Computed values

cubic Ba$_2$O$_6$SbSc (space group #225), Ba on the Sc site, defect formation energy minimized over growth conditions by r2SCAN with HSE06 band edges (remark: further charges may be stable) -> energy of formation for net charge 0 with the electron chemical potential at the VBM 3.31 eV, energy of formation for net charge -1 with the electron chemical potential at the VBM 4.20 eV
monoclinic Ag$_2$La$_8$Pt (space group #12) by r²SCAN -> EFG tensor eigenvalue V$_{zz}$ for Pt 5.37 ×10²¹ V/m², electric field gradient asymmetry η at the platinum nucleus 0.91
rhombohedral LaAlO3 (space group R-3c), N on O's site next to Sr on La's site by HSE (remark: N_O–Sr_La(+6) may not be converged) -> M$_{tot}$ (q = +6) 0 Bohr magnetons
monoclinic InLi$_4$O$_6$Os (space group #5) by r²SCAN -> magnitude of e²qQ/h at the Os site 44.4 MHz, highest zero-field quadrupole resonance frequency of the Os nuclei 22.7 MHz
Ba2PtCu6Ga (space group R-3m) by r²SCAN -> EFG tensor eigenvalue V$_{zz}$ for Pt -28.5 ×10²¹ V/m², electric field gradient asymmetry η at the platinum nucleus 0.00
monoclinic PSb$_3$Sn$_2$Zn$_2$ (space group #5) by r2SCAN+rVV10 -> rms displacement of Sb along the a axis at 298 K 0.105 Å, b-axis RMS displacement of Sb at 298 K 0.104 Å, rms displacement of Sb along c at 298 K 0.103 Å, rms displacement of P along the a axis at 298 K 0.099 Å, b-axis RMS displacement of P at 298 K 0.102 Å, rms displacement of P along c at 298 K 0.101 Å
MoN on 3C-SiC(001) by r²SCAN -> interfacial energy γ -0.87 J/m²
monoclinic CuO$_5$OsRa (space group #15), 189Os Mössbauer spectrum by r²SCAN -> quadrupolar coupling constant at the Os nucleus -7.53 mm/s, EFG tensor eigenvalue V$_{zz}$ for Os -10.6 ×10²¹ V/m², electric field gradient asymmetry η at the osmium nucleus 0.66
Ba3Sr2Ag (space group Immm) by r²SCAN -> E$_{coh}$ 2.15 eV atom⁻¹, DOS at E$_F$ 1.06 per eV per atom, unenhanced Sommerfeld coefficient γ 15.00 mJ/(mol K²), calculated density 3.39 g cm⁻³
laurionite-type barium hydroxide iodide, F dopant on an O site, defect formation energy minimized over growth conditions by r2SCAN+rVV10 with HSE06 band edges -> energy of formation for net charge +1 with the electron chemical potential at the VBM -0.23 eV
BaMgPt2Ga (space group I-4m2) by r²SCAN -> EFG tensor eigenvalue V$_{zz}$ for Pt -19.0 ×10²¹ V/m², electric field gradient asymmetry η at the platinum nucleus 0.97
tetragonal GdLaO$_2$Te (space group #107) by r2SCAN + spin-orbit coupling -> magnetocrystalline anisotropy coefficient 0.11 MJ/m³, magneto-crystalline anisotropy energy E$_{MCA}$ 0.075 meV per magnetic atom
monoclinic calcium closo-dodecaborate (space group #15), holes by HSE06 + spin-orbit coupling (remark: The holes are so heavy that they may hop rather than move in bands, which the calculation assumes) -> peak relaxation-time-normalized power factor at 300 K 9.3 ×10¹⁰ W/(m K² s), peak relaxation-time-normalized power factor at 600 K 13 ×10¹⁰ W/(m K² s), peak relaxation-time-normalized power factor at 900 K 13 ×10¹⁰ W/(m K² s)
PbCl2-type ThS2 (space group Pnma) by r2SCAN + spin-orbit coupling -> 600 K intrinsic carrier concentration 1.2e+14 per cm³
cryolite-type sodium hexafluoronickelate(III) by r2SCAN+U -> saturation magnetization 0.098 T
orthorhombic N$_3$Sr$_2$Ta (space group #36), W dopant on a Ta site by r2SCAN with HSE06 band edges (remark: further charges may be stable) -> donor ionization energy (+/0) 0.55 eV